IrFCl3⁺ → F⁺ + IrCl3 in the gas phase by ωB97M-V//ωB97X-D3(BJ) (remark: not checked against measurements) => dissociation energy at 0 K 10.45 eV
gas-phase dissociation TiCl3(NHtBu)⁺ → TiCl3⁺ + NHtBu by ωB97M-V//ωB97X-D3(BJ) (remark: not checked against measurements; the ion is at best metastable) => dissociation energy at 0 K 3.41 eV
gas-phase dissociation SiHMe2Cl⁻ → SiHMeCl⁻ + CH3 by ωB97M-V//ωB97X-D3(BJ) (remark: not checked against measurements; the ion is at best metastable) => dissociation energy at 0 K 1.50 eV
BrNO⁺ → Br⁺ + NO in the gas phase by ωB97M-V//ωB97X-D3(BJ) (remark: not checked against measurements) => dissociation energy at 0 K 2.89 eV
gas-phase dissociation GaCl3(OMe2)⁻ (in loosely held pieces) → GaCl2(OMe2) + Cl⁻ by ωB97M-V//ωB97X-D3(BJ) (remark: not checked against measurements) => dissociation energy at 0 K 1.97 eV
fragmentation of gaseous SiH2ClI⁺ to SiHClI⁺ and a neutral H atom by ωB97M-V//ωB97X-D3(BJ) (remark: not checked against measurements) => dissociation energy at 0 K 1.64 eV
the gas-phase dissociation Al(MeCp)⁺ → Al + MeCp⁺ by ωB97M-V//ωB97X-D3(BJ) (remark: not checked against measurements; a ground state's spin is unsure) => dissociation energy at 0 K 4.45 eV
gas-phase dissociation WCpH⁻ → WH⁻ + Cp by ωB97M-V//ωB97X-D3(BJ) (remark: not checked against measurements) => dissociation energy at 0 K 3.92 eV
the gas-phase dissociation HfCl3(OEt)⁺ → HfCl2(OEt) + Cl⁺ by ωB97M-V//ωB97X-D3(BJ) (remark: not checked against measurements) => dissociation energy at 0 K 7.97 eV
gas-phase dissociation CdMe⁻ → Cd + CH3⁻ by ωB97M-V//ωB97X-D3(BJ) (remark: not checked against measurements) => dissociation energy at 0 K 1.36 eV
gas-phase fragmentation of precursor ion InCl3(OH2)⁺ to product ion InCl3⁺ and neutral H2O by ωB97M-V//ωB97X-D3(BJ) (remark: not checked against measurements) => dissociation energy at 0 K 1.50 eV
fragmentation of gaseous GaF2Br⁺ to GaF2⁺ and a neutral Br atom by ωB97M-V//ωB97X-D3(BJ) (remark: not checked against measurements) => dissociation energy at 0 K 1.41 eV
gas-phase dissociation PH(OMe)⁻ → PH + OCH3⁻ by ωB97M-V//ωB97X-D3(BJ) (remark: not checked against measurements) => dissociation energy at 0 K 2.74 eV
the gas-phase dissociation SnH(OH)2⁺ → Sn(OH)2 + H⁺ by ωB97M-V//ωB97X-D3(BJ) (remark: not checked against measurements) => dissociation energy at 0 K 6.72 eV
anion dissociation (GeH(OH)⁻ → Ge(OH)⁻ + H, gas phase) by ωB97M-V//ωB97X-D3(BJ) (remark: not checked against measurements) => dissociation energy at 0 K 2.83 eV
gas-phase dissociation ZnMe(SMe)⁻ → Zn(SMe) + CH3⁻ by ωB97M-V//ωB97X-D3(BJ) (remark: not checked against measurements; the ion is at best metastable) => dissociation energy at 0 K 3.06 eV